wurtzite ZnO in P63mc, As on O's site, charge -1, no free-carrier scattering, 1e20 defects/cm³ | r2SCAN + T-matrix and Boltzmann transport (remark: this method missed its lab check on dopants that give free carriers; the defect's scattering is probably a little low) | average phonon-defect scattering rate at 1.5 THz 20 ns⁻¹ | average phonon-defect scattering rate at 2 THz 140 ns⁻¹ | average phonon-defect scattering rate at 3 THz 59 ns⁻¹ | average phonon-defect scattering rate at 4 THz 66 ns⁻¹
β-trisilicon tetranitride in P63/m, no. 176, interstitial Zn (Zn_i), [defect] = 1×10²⁰ cm⁻³, q = +2, ignoring scattering from mobile carriers | PBEsol (partly with r2SCAN force constants) + T-matrix and Boltzmann transport (remark: the same calculation in r2SCAN missed its lab check on dopants that give free carriers; the defect's scattering is probably a little low; this method makes the pure crystal's conductivity far too high; rough, as an atom is too loosely held to be harmonic) | average phonon-defect scattering rate at 2 THz 1.1 ns⁻¹ | average phonon-defect scattering rate at 3 THz 7.9 ns⁻¹ | average phonon-defect scattering rate at 4 THz 150 ns⁻¹ | average phonon-defect scattering rate at 6 THz 39 ns⁻¹ | average phonon-defect scattering rate at 8 THz 51 ns⁻¹ | average phonon-defect scattering rate at 12 THz 57 ns⁻¹
corundum (aluminium oxide), Al-site Fe (Fe_Al), neutral defect with 5 unpaired electrons, concentration 1 × 10²⁰ cm⁻³ | r2SCAN + T-matrix and Boltzmann transport (remark: this method missed its lab check; leaves out scattering by the defect's spin or reorientation) | average phonon-defect scattering rate at 2 THz 0.15 ns⁻¹ | average phonon-defect scattering rate at 3 THz 1.0 ns⁻¹ | average phonon-defect scattering rate at 4 THz 5.1 ns⁻¹ | average phonon-defect scattering rate at 6 THz 140 ns⁻¹ | average phonon-defect scattering rate at 8 THz 93 ns⁻¹ | average phonon-defect scattering rate at 12 THz 67 ns⁻¹
diamond cubic elemental silicon in Fd-3m, no. 227, interstitial C (C_i), charge state +1, 1 unpaired electron, free-carrier scattering neglected, defect concentration 1 × 10²⁰ cm⁻³ | PBEsol (partly with r2SCAN force constants) + T-matrix and Boltzmann transport (remark: the same calculation in r2SCAN missed its lab check on dopants that give free carriers; leaves out scattering by the defect's spin or reorientation; from a small supercell, whose images affect the defect strongly) | average phonon-defect scattering rate at 1 THz 0.70 ns⁻¹ | average phonon-defect scattering rate at 1.5 THz 6.2 ns⁻¹ | average phonon-defect scattering rate at 2 THz 85 ns⁻¹ | average phonon-defect scattering rate at 3 THz 150 ns⁻¹ | average phonon-defect scattering rate at 4 THz 98 ns⁻¹ | average phonon-defect scattering rate at 6 THz 96 ns⁻¹
IGZO in R3m, no. 160, Zn-site Nb (Nb_Zn), modeled as ordered, q = +3 defects at 1E20/cm³, no phonon scattering by electrons or holes | PBEsol (partly with r2SCAN force constants) + T-matrix and Boltzmann transport (remark: the same calculation in r2SCAN missed its lab check on dopants that give free carriers; the defect's scattering is probably a little low; the real, disordered material conducts heat much less well) | average phonon-defect scattering rate at 0.5 THz 0.094 ns⁻¹ | average phonon-defect scattering rate at 1 THz 1.7 ns⁻¹ | average phonon-defect scattering rate at 1.5 THz 14 ns⁻¹ | average phonon-defect scattering rate at 2 THz 160 ns⁻¹ | average phonon-defect scattering rate at 3 THz 57 ns⁻¹ | average phonon-defect scattering rate at 4 THz 90 ns⁻¹
cubic diamond (carbon), substitutional Ba (Ba_C), with 1 × 10²⁰ cm⁻³ of charge-neutral defects | HSE06 (partly with r2SCAN force constants) + T-matrix and Boltzmann transport (remark: the same calculation in r2SCAN missed its lab check; from a small supercell, whose images affect the defect strongly) | average phonon-defect scattering rate at 4 THz 18 ns⁻¹ | average phonon-defect scattering rate at 6 THz 500 ns⁻¹ | average phonon-defect scattering rate at 8 THz 330 ns⁻¹ | average phonon-defect scattering rate at 12 THz 73 ns⁻¹ | average phonon-defect scattering rate at 16 THz 140 ns⁻¹ | average phonon-defect scattering rate at 24 THz 180 ns⁻¹
magnesium monoxide in Fm-3m, no. 225, O-site Cl (Cl_O), [defect] = 1×10²⁰ cm⁻³, q = +1, ignoring scattering from mobile carriers | r2SCAN + T-matrix and Boltzmann transport (remark: this method missed its lab check on dopants that give free carriers; the defect's scattering is probably a little low) | average phonon-defect scattering rate at 2 THz 0.11 ns⁻¹ | average phonon-defect scattering rate at 3 THz 0.63 ns⁻¹ | average phonon-defect scattering rate at 4 THz 2.5 ns⁻¹ | average phonon-defect scattering rate at 6 THz 32 ns⁻¹ | average phonon-defect scattering rate at 8 THz 170 ns⁻¹ | average phonon-defect scattering rate at 12 THz 190 ns⁻¹
cubic aluminium arsenide, Al-site In (In_Al), with 1 × 10²⁰ cm⁻³ of charge-neutral defects | r2SCAN + T-matrix and Boltzmann transport (remark: this method missed its lab check) | average phonon-defect scattering rate at 0.5 THz 0.025 ns⁻¹ | average phonon-defect scattering rate at 1 THz 0.65 ns⁻¹ | average phonon-defect scattering rate at 1.5 THz 10 ns⁻¹ | average phonon-defect scattering rate at 2 THz 170 ns⁻¹ | average phonon-defect scattering rate at 3 THz 49 ns⁻¹ | average phonon-defect scattering rate at 4 THz 40 ns⁻¹
alpha-Ga2O3 in R-3c, N on O's site, charge -1, no free-carrier scattering, 1e20 defects/cm³ | r2SCAN + T-matrix and Boltzmann transport (remark: this method missed its lab check on dopants that give free carriers; the defect's scattering is probably a little low) | average phonon-defect scattering rate at 1.5 THz 0.11 ns⁻¹ | average phonon-defect scattering rate at 2 THz 0.44 ns⁻¹ | average phonon-defect scattering rate at 3 THz 5.4 ns⁻¹ | average phonon-defect scattering rate at 4 THz 28 ns⁻¹ | average phonon-defect scattering rate at 6 THz 21 ns⁻¹ | average phonon-defect scattering rate at 8 THz 42 ns⁻¹
wurtzite gallium mononitride in P63mc, no. 186, N-site Cl (Cl_N), [defect] = 1×10²⁰ cm⁻³, q = +2, ignoring scattering from mobile carriers | r2SCAN + T-matrix and Boltzmann transport (remark: this method missed its lab check on dopants that give free carriers; the defect's scattering is probably a little low) | average phonon-defect scattering rate at 1 THz 0.060 ns⁻¹ | average phonon-defect scattering rate at 1.5 THz 0.35 ns⁻¹ | average phonon-defect scattering rate at 2 THz 1.5 ns⁻¹ | average phonon-defect scattering rate at 3 THz 47 ns⁻¹ | average phonon-defect scattering rate at 4 THz 92 ns⁻¹ | average phonon-defect scattering rate at 6 THz 71 ns⁻¹
boron nitride in F-43m, no. 216, interstitial O (O_i), [defect] = 1×10²⁰ cm⁻³, q = -2, ignoring scattering from mobile carriers | PBEsol (partly with r2SCAN force constants) + T-matrix and Boltzmann transport (remark: the same calculation in r2SCAN missed its lab check on dopants that give free carriers; the defect's scattering is probably a little low) | average phonon-defect scattering rate at 3 THz 1.0 ns⁻¹ | average phonon-defect scattering rate at 4 THz 3.4 ns⁻¹ | average phonon-defect scattering rate at 6 THz 21 ns⁻¹ | average phonon-defect scattering rate at 8 THz 120 ns⁻¹ | average phonon-defect scattering rate at 12 THz 220 ns⁻¹ | average phonon-defect scattering rate at 16 THz 230 ns⁻¹
bixbyite In2O3 in Ia-3, Hf on In's site, C2-symmetric In site, charge +1, no free-carrier scattering, 1e20 defects/cm³ | HSE06 (partly with r2SCAN force constants) + T-matrix and Boltzmann transport (remark: the same calculation in r2SCAN missed its lab check on dopants that give free carriers; the defect's scattering is probably a little low) | average phonon-defect scattering rate at 0.5 THz 0.0064 ns⁻¹ | average phonon-defect scattering rate at 1 THz 0.11 ns⁻¹ | average phonon-defect scattering rate at 1.5 THz 0.63 ns⁻¹ | average phonon-defect scattering rate at 2 THz 2.5 ns⁻¹ | average phonon-defect scattering rate at 3 THz 17 ns⁻¹ | average phonon-defect scattering rate at 4 THz 26 ns⁻¹
m-hafnium dioxide, Hf-site La (La_Hf), [defect] = 1×10²⁰ cm⁻³, q = -1, ignoring scattering from mobile carriers | PBEsol (partly with r2SCAN force constants) + T-matrix and Boltzmann transport (remark: the same calculation in r2SCAN missed its lab check on dopants that give free carriers; the defect's scattering is probably a little low; the host's anharmonic force constants fit less well than usual) | average phonon-defect scattering rate at 1.5 THz 4.4 ns⁻¹ | average phonon-defect scattering rate at 2 THz 17 ns⁻¹ | average phonon-defect scattering rate at 3 THz 45 ns⁻¹ | average phonon-defect scattering rate at 4 THz 56 ns⁻¹ | average phonon-defect scattering rate at 6 THz 67 ns⁻¹ | average phonon-defect scattering rate at 8 THz 100 ns⁻¹
zinc blende GeSi, Si-site Hf (Hf_Si), ordered host, 1×10²⁰ defects per cm³ in charge state 0 | HSE06 (partly with r2SCAN force constants) + T-matrix and Boltzmann transport (remark: the same calculation in r2SCAN missed its lab check; from a small supercell, whose images affect the defect strongly; the real, disordered material conducts heat much less well) | average phonon-defect scattering rate at 0.5 THz 0.11 ns⁻¹ | average phonon-defect scattering rate at 1 THz 2.9 ns⁻¹ | average phonon-defect scattering rate at 1.5 THz 160 ns⁻¹ | average phonon-defect scattering rate at 2 THz 110 ns⁻¹ | average phonon-defect scattering rate at 3 THz 150 ns⁻¹ | average phonon-defect scattering rate at 4 THz 94 ns⁻¹
zinc blende aluminum monophosphide in F-43m, no. 216, P-site Sn (Sn_P), [defect] = 1×10²⁰ cm⁻³, q = -1, ignoring scattering from mobile carriers | PBEsol (partly with r2SCAN force constants) + T-matrix and Boltzmann transport (remark: the same calculation in r2SCAN missed its lab check on dopants that give free carriers; the defect's scattering is probably a little low) | average phonon-defect scattering rate at 1 THz 0.78 ns⁻¹ | average phonon-defect scattering rate at 1.5 THz 9.7 ns⁻¹ | average phonon-defect scattering rate at 2 THz 250 ns⁻¹ | average phonon-defect scattering rate at 3 THz 84 ns⁻¹ | average phonon-defect scattering rate at 4 THz 100 ns⁻¹ | average phonon-defect scattering rate at 6 THz 80 ns⁻¹
wurtzite InN in P63mc, H on N's site, charge +2, no free-carrier scattering, 1e20 defects/cm³ | r2SCAN + T-matrix and Boltzmann transport (remark: this method missed its lab check on dopants that give free carriers; the defect's scattering is probably a little low; rough, as an atom is too loosely held to be harmonic) | average phonon-defect scattering rate at 0.5 THz 0.060 ns⁻¹ | average phonon-defect scattering rate at 1 THz 3.0 ns⁻¹ | average phonon-defect scattering rate at 1.5 THz 270 ns⁻¹ | average phonon-defect scattering rate at 2 THz 43 ns⁻¹ | average phonon-defect scattering rate at 3 THz 62 ns⁻¹ | average phonon-defect scattering rate at 4 THz 59 ns⁻¹
4H-carborundum, C-site W (W_C), 4H, 1×10²⁰ cm⁻³ of neutral W_C(h), relaxed off-center, W_i–V_C-like | HSE06 (partly with r2SCAN force constants) + T-matrix and Boltzmann transport (remark: the same calculation in r2SCAN missed its lab check; from a small supercell, whose images affect the defect strongly) | average phonon-defect scattering rate at 2 THz 4.8 ns⁻¹ | average phonon-defect scattering rate at 3 THz 64 ns⁻¹ | average phonon-defect scattering rate at 4 THz 750 ns⁻¹ | average phonon-defect scattering rate at 6 THz 150 ns⁻¹ | average phonon-defect scattering rate at 8 THz 200 ns⁻¹ | average phonon-defect scattering rate at 12 THz 180 ns⁻¹
diamond-cubic Ge in Fd-3m, N on Ge's site, charge -1, no free-carrier scattering, 1e20 defects/cm³ | PBEsol (partly with r2SCAN force constants) + T-matrix and Boltzmann transport (remark: the same calculation in r2SCAN missed its lab check on dopants that give free carriers; from a small supercell, whose images affect the defect strongly; the host's gap nearly or wholly closes in this functional; the force constants are rough) | average phonon-defect scattering rate at 0.5 THz 0.052 ns⁻¹ | average phonon-defect scattering rate at 1 THz 0.88 ns⁻¹ | average phonon-defect scattering rate at 1.5 THz 5.5 ns⁻¹ | average phonon-defect scattering rate at 2 THz 23 ns⁻¹ | average phonon-defect scattering rate at 3 THz 35 ns⁻¹ | average phonon-defect scattering rate at 4 THz 9.0 ns⁻¹
c-boron monophosphide, B-site As (As_B), [defect] = 1×10²⁰ cm⁻³, q = +2, ignoring scattering from mobile carriers | r2SCAN + T-matrix and Boltzmann transport (remark: this method missed its lab check on dopants that give free carriers) | average phonon-defect scattering rate at 1.5 THz 0.18 ns⁻¹ | average phonon-defect scattering rate at 2 THz 0.64 ns⁻¹ | average phonon-defect scattering rate at 3 THz 5.0 ns⁻¹ | average phonon-defect scattering rate at 4 THz 40 ns⁻¹ | average phonon-defect scattering rate at 6 THz 170 ns⁻¹ | average phonon-defect scattering rate at 8 THz 100 ns⁻¹
cubic BAs in F-43m, interstitial N, charge -1, no free-carrier scattering, 1e20 defects/cm³ | HSE06 (partly with r2SCAN force constants) + T-matrix and Boltzmann transport (remark: the same calculation in r2SCAN missed its lab check on dopants that give free carriers; from a small supercell, whose images affect the defect strongly; rough, as an atom is too loosely held to be harmonic; rough, as it relaxed to another structure than r2SCAN's; that move may be an artifact of one k-point; rough, as its distortion may be an artifact of one k-point) | average phonon-defect scattering rate at 1.5 THz 0.11 ns⁻¹ | average phonon-defect scattering rate at 2 THz 0.70 ns⁻¹ | average phonon-defect scattering rate at 3 THz 15 ns⁻¹ | average phonon-defect scattering rate at 4 THz 27 ns⁻¹ | average phonon-defect scattering rate at 6 THz 46 ns⁻¹ | average phonon-defect scattering rate at 8 THz 36 ns⁻¹
ZB gallium monoarsenide, Ga-site Er (Er_Ga), with 1 × 10²⁰ cm⁻³ of charge-neutral defects | PBEsol (partly with r2SCAN force constants) + T-matrix and Boltzmann transport (remark: the same calculation in r2SCAN missed its lab check; from a small supercell, whose images affect the defect strongly) | average phonon-defect scattering rate at 0.5 THz 0.26 ns⁻¹ | average phonon-defect scattering rate at 1 THz 21 ns⁻¹ | average phonon-defect scattering rate at 1.5 THz 76 ns⁻¹ | average phonon-defect scattering rate at 2 THz 87 ns⁻¹ | average phonon-defect scattering rate at 3 THz 50 ns⁻¹ | average phonon-defect scattering rate at 4 THz 8.8 ns⁻¹
zinc blende gallium monophosphide in F-43m, no. 216, interstitial Mg (Mg_i), [defect] = 1×10²⁰ cm⁻³, q = +2, ignoring scattering from mobile carriers | r2SCAN + T-matrix and Boltzmann transport (remark: this method missed its lab check on dopants that give free carriers; the defect's scattering is probably a little low) | average phonon-defect scattering rate at 0.5 THz 0.0036 ns⁻¹ | average phonon-defect scattering rate at 1 THz 0.078 ns⁻¹ | average phonon-defect scattering rate at 1.5 THz 0.64 ns⁻¹ | average phonon-defect scattering rate at 2 THz 4.0 ns⁻¹ | average phonon-defect scattering rate at 3 THz 61 ns⁻¹
wurtzite beryllium monoxide in P63mc, no. 186, interstitial H (H_i), [defect] = 1×10²⁰ cm⁻³, q = +1, ignoring scattering from mobile carriers | PBEsol (partly with r2SCAN force constants) + T-matrix and Boltzmann transport (remark: the same calculation in r2SCAN missed its lab check on dopants that give free carriers; the defect's scattering is probably a little low; rough, as an atom is too loosely held to be harmonic) | average phonon-defect scattering rate at 3 THz 200 ns⁻¹ | average phonon-defect scattering rate at 4 THz 370 ns⁻¹ | average phonon-defect scattering rate at 6 THz 58 ns⁻¹ | average phonon-defect scattering rate at 8 THz 40 ns⁻¹ | average phonon-defect scattering rate at 12 THz 84 ns⁻¹ | average phonon-defect scattering rate at 16 THz 130 ns⁻¹
zinc blende indium monophosphide, P-site N (N_P), with 1 × 10²⁰ cm⁻³ of charge-neutral defects | r2SCAN + T-matrix and Boltzmann transport (remark: this method missed its lab check) | average phonon-defect scattering rate at 0.5 THz 0.0065 ns⁻¹ | average phonon-defect scattering rate at 1 THz 0.25 ns⁻¹ | average phonon-defect scattering rate at 1.5 THz 3.9 ns⁻¹ | average phonon-defect scattering rate at 2 THz 30 ns⁻¹ | average phonon-defect scattering rate at 3 THz 82 ns⁻¹